Computed values

Compound	Symmetry	System	Method	Remark	Cell length a [angstrom]	b [angstrom]	Average bond length at the dopant site (6 nearest neighbors) [angstrom]	Lattice volume change on a per-atom basis [%]
monoclinic NiPdTe2Se2	P2/m	Pb replacing Pd, site fraction 1/4	PBEsol	doubtful	5.360	3.596	2.995	5.944